Task: estimate the DFT-r2SCAN result for TaAl3 (I4/mmm) (D022 structure, in tension along [100], other stresses relaxed).
Answer: distance between the Ta-Al neighbours that the load stretches most (at 0% tensile strain) 2.861 Å, distance between the Ta-Al neighbours that the load stretches most (at 1% tensile strain) 2.872 Å, distance between the Ta-Al neighbours that the load stretches most (at 2.5% tensile strain) 2.891 Å, distance between the Ta-Al neighbours that the load stretches most (at 5% tensile strain) 2.924 Å, distance between the Ta-Al neighbours that the load stretches most (at 7.5% tensile strain) 2.958 Å and distance between the Ta-Al neighbours that the load stretches most (at 10% tensile strain) 2.994 Å

Task: estimate the DFT-HSE06 result for an O vacancy near the interface of nitrided SiO2 on 4H-SiC(11-20) (2.0 Å into the amorphous SiO2 from interface 1, at a site bonded to 2 Si, Fermi level at the VBM of 4H-SiC, against O2 molecules) (remark: one site in one model; not checked against measurements).
Answer: formation energy (charge +2) 5.63 eV, formation energy (charge +1) 6.23 eV and formation energy (charge 0) 5.38 eV

Q: What does optB86b-vdW on r2SCAN geometries give for vacancy-assisted Au migration in RhSi (rhodium silicide) (Pnma, no. 62) (substitutional on the Si site, paired with a Si vacancy, b < a < c setting) (remark: the same calculation in r2SCAN missed its lab check)?
A: The activation energy of diffusion at a fixed vacancy concentration is 0.30 eV.

Task: estimate the LAK on r2SCAN geometries result for an O atom (bonded to 3 In at 2.03 to 2.13 Å) in In-Ga-O in the amorphous phase (In:Ga at. ratio 2:1) (quenched sample no. 8, free of defects) (remark: such values missed their lab check; a learned potential made the glass).
Answer: quadrupole coupling C_Q of ¹⁷O 4.49 MHz

Q: What does optB86b-vdW on r2SCAN geometries give for K migration by the vacancy mechanism in W2C (P-31m) (on W's site, paired with a vacancy of W, rich limits set by the pure elements or spontaneous vacancies, ignoring other compounds) (remark: the same calculation in r2SCAN missed its lab check; diffusion in real samples may be far faster)?
A: The activation energy of diffusion with equilibrium vacancies (W-rich) is 4.37 eV and the activation energy of diffusion with equilibrium vacancies (C-rich) is 4.29 eV.

Task: estimate the DFT-HSE06 result for a complex of O-site F and O-site F in zircon-type hafnium silicate (charge +1, spin 1/2, about C2 symmetry, nucleus: Hf with 8 O at 2.11 to 2.27 Å, 3.66 Å from the atom with the most spin, mean of 2 alike) (remark: this charge is never the stable one; the isotropic part lacks core polarization).
Answer: isotropic ¹⁷⁷Hf hyperfine coupling a 7.25 MHz and axial ¹⁷⁷Hf hyperfine coupling b (A∥ = a + 2b) 0.52 MHz

Q: What does r2SCAN+rVV10 give for PH3 adsorbed on bare Si(111), with adatoms and rest atoms (2×2) (coverage 0.65 per nm², intact) (remark: the gap nearly closes, so it's sensitive to the cell and method)?
A: The deformation energy of the surface is 0.69 eV, the deformation energy of the adsorbate is 0.19 eV, the interaction energy of the deformed adsorbate and surface is -1.49 eV, the nonlocal dispersion term of the adsorption energy is -0.16 eV, the zero-point energy change on adsorption is 0.09 eV and the highest harmonic wavenumber of the adsorbate is 2457 cm-1.

Task: estimate the DFT-HSE06 result for a complex of O-site N and H in an interstitial position in alpha-quartz germania (P3121, no. 152) (most stable geometry for each charge state) (remark: the supercell may bias an open shell's anisotropy; not checked against measurements).
Answer: slope of the formation energy with tensile biaxial strain in the (001) plane (charge +1, Fermi level at the valence band top) 10 meV/%, slope of the formation energy with tensile strain under uniaxial stress along [100] (charge +1, Fermi level at the valence band top, minimum over orientations) -12 meV/% and slope of the formation energy with tensile strain under uniaxial stress along [100] (charge +1, Fermi level at the valence band top, maximum over orientations) 14 meV/%

Q: What does rev-vdW-DF2 give for the band of the antisymmetric C-H stretch of CH3 bonded to C (4 modes per cell) at the reacting site after the step Ru(dmbd)(CO)3 → Ru(dmbd)(CO)2* + CO (dmbd = 2,3-dimethylbutadiene) on OH-terminated α-Al2O3(0001) with 15.3 bridging OH nm⁻² (1.4 nm² per periodic cell) (remark: the product may have lower forms)?
A: The mean length of the stretching bonds is 1.100 Å.

Task: estimate the PBEsol on HSE06 geometries result for In on Al's site (charge 0; 2.1 Å into the amorphous Al2O3 from the interface; nearest its centre are In at 0.0 Å, O at 2.0 Å and O at 2.0 Å) in a stack of Al2O3 on InGaZn4O7 (both amorphous) (remark: atoms' shifts narrowly missed their lab check; one small model of the interface).
Answer: initial-state O 1s binding-energy shift caused by the defect (one atom 3.4 Å from the defect's centre) 0.08 eV, initial-state Al 2p binding-energy shift caused by the defect (one atom 3.4 Å from the defect's centre) -0.20 eV, initial-state O 1s binding-energy shift caused by the defect (one atom 3.6 Å from the defect's centre) 0.09 eV and initial-state Al 2p binding-energy shift caused by the defect (one atom 3.6 Å from the defect's centre) 0.05 eV

Q: What does DFT-PBEsol give for an isolated Mo adatom on Rh(111) covered with 0.25 ML of N (remark: the same calculation in r2SCAN+rVV10 missed its lab check on metal adatoms; the added element's arrangement is assumed)?
A: The adsorption energy from the free atom (negative if bound) is -6.990 eV.

Task: estimate the r2SCAN+rVV10 result for an N atom (in C4H12NSi; bonded to 2 C and Si, and to Hf of the surface) of the adsorbed product of the step O-H* + SiH2(NEt2)2 → O-SiH2(NEt2)* + HNEt2 on (-111) face of monoclinic-phase HfO2 hydroxylated to 2.3 terminal and 2.3 bridging OH nm⁻² with 2.3 coadsorbed H2O nm⁻² (surface coverage 0.76 nm⁻²) (remark: the product may have lower forms).
Answer: shortest bond length N-C 1.48 Å, longest bond length N-C 1.50 Å, bond length N-Si 1.78 Å, bond length N-Hf (to the surface) 2.78 Å and height above the adsorbate-free surface's top heavy atom 0.8 Å

Q: What does transition-state theory on PBEsol with r2SCAN+rVV10's prefactor give for a single Rh adatom on Mg(0001) (remark: the same calculation in r2SCAN+rVV10 missed its lab check on barriers)?
A: The rate per path of hopping in the easiest direction (25 °C) is 1.7e+09 s⁻¹, the rate per path of hopping in the easiest direction (100 °C) is 7.4e+09 s⁻¹, the rate per path of hopping in the easiest direction (250 °C) is 4e+10 s⁻¹ and the rate per path of hopping in the easiest direction (400 °C) is 1e+11 s⁻¹.

Task: estimate the ωB97X-D3(BJ) result for gaseous MgCp(NHtBu) (name: (tert-butylamido)(cyclopentadienyl)magnesium).
Answer: zero-point energy 6.055 eV

Q: What does HISS give for Ge on Si's site next to a vacancy of O in α-quartz SiO2 (P3221) (net spin 1 μB at charge -1 and 0 μB at charge -2) (remark: the same atoms are lower as another defect; such values missed their lab check)?
A: The vertical photoionization energy (electron release from charge -2) is 2.31 eV and the vertical emission energy if radiative (hole capture at charge -2) is 6.66 eV.

Q: What does HSE06 ΔSCF on r2SCAN+rVV10 geometries give for a C atom (bonded to H and 2 C; one of 5 alike) of intact adsorbed aniline on ZnO(10-10) (wurtzite), fluorinated, 11.9 F per square nanometre (surface coverage 0.75 nm⁻²) (remark: not checked against measurements; the surface is metastable, as it has a lower form; a bond of the surface opens)?
A: The core-level C 1s binding-energy shift (relative to C bonded to H and 2 C in gaseous aniline, a mean over 5 such atoms) is 0.97 eV.